Computed values

At the HSE level, K₂TlCu₂Cl₆ [P1̄] shows a calculated single-spin-channel band gap of 4.75 eV.
At the r²SCAN level, La₂HfZrPt₂ [Ibam] shows a total DOS at the Fermi energy calculated with SOC of 0.79 per eV per atom and an E_coh (SOC) of 5.86 eV atom⁻¹.
According to r2SCAN+rVV10, Ba₂LuS₃Br [P4/nmm] has a zz component of the Lu electric-field-gradient tensor in its principal axis system of 17.9 ×10²¹ V/m², a Lu-site field-gradient asymmetry parameter of 0.00, an absolute value of eQV_zz/h at the lutetium nucleus of 1511 MHz, a highest NQR transition frequency for Lu of 324 MHz, a zz component of the Br electric-field-gradient tensor in its principal axis system of 1.28 ×10²¹ V/m² and a Br-site field-gradient asymmetry parameter of 0.00.
At the r²SCAN level, Y6C2PSe3 [C2/m] shows a lightness (L*) of 62, an a* (CIELAB colour) of -3, a CIELAB b* (+ yellow, − blue) of 2 and a C* value in CIELAB color space of 3.
According to r2SCAN+rVV10, La₈IrPt₃Te₄ [R3̄m] has a Re εr at 633 nm wavelength of 4.8 and an imaginary part of the dielectric constant at a wavelength of 633 nm of 3.7.
At the r²SCAN level, Tl3InAt4 [I4/mmm] shows a r2SCAN band gap before spin-orbit correction of 1.18 eV.
At the r2SCAN+U level, Pu₂ClF₄ [R3̄m] shows an interband part of Im ε(ω) at a photon energy of 0.5 eV of 0.00, an interband part of Im ε(ω) at a photon energy of 0.75 eV of 0.03, an interband part of Im ε(ω) at a photon energy of 1 eV of 0.23, an interband part of Im ε(ω) at a photon energy of 1.25 eV of 0.11, an interband part of Im ε(ω) at a photon energy of 1.5 eV of 0.07 and an interband part of Im ε(ω) at a photon energy of 2 eV of 0.20.
At the r²SCAN level, Ta₅Nb₆Pt [Immm] shows a D(EF) of 0.91 per eV per atom.
According to r2SCAN shifted to the HSE06 gap, lithium dysprosium double tungstate [P2/c] has a refractive index for 589 nm light polarised parallel to the b-axis of 2.08, a 589 nm index of refraction with vibration direction approximately normal to (100) of 2.11 and an index of refraction at 589 nm for light polarized 10° from the c-axis of 2.19.
According to r²SCAN, V₃WFe₂ [Cmmm] has a total DOS at the Fermi energy calculated with SOC of 0.73 per eV per atom and an E_coh (SOC) of 5.15 eV atom⁻¹.
At the r2SCAN+rVV10 shifted to the HSE06 gap level, C₁₆H₁₃ClO₂S [P1̄] shows a n(0) of 1.91, an ion-clamped dielectric constant of 3.64, a real part of the complex refractive index at 589 nm of 2.01, an optical birefringence (λ → ∞) of 0.576, a birefringence Δn at 589 nm of 0.734 and a V-number of 11.
At the r²SCAN level, Ta₆Mo₂Os [C2/m] shows a Re εr at 633 nm wavelength of 4.0 and an imaginary part of the dielectric constant at a wavelength of 633 nm of 27.
According to r²SCAN, Cu₈TeS₄ [Cm] has a total DOS at the Fermi energy calculated with SOC of 0.41 per eV per atom.
At the r2SCAN+U level, Fe10O11 [P-1] shows a formation energy of -1.46 eV atom⁻¹.
According to r2SCAN+rVV10, Sr₄N₂Br [R3̄m] has a Re εr at 633 nm wavelength of 5.6 and an imaginary part of the dielectric constant at a wavelength of 633 nm of 1.4.
At the r2SCAN+U level, Ti₂V(PO₄)₃ [R3̄c] shows a nearest-neighbour bond length d(P–O) of 1.52 Å, a nearest-neighbour bond length d(Ti–O) of 1.92 Å and a nearest-neighbour bond length d(V–O) of 2.19 Å.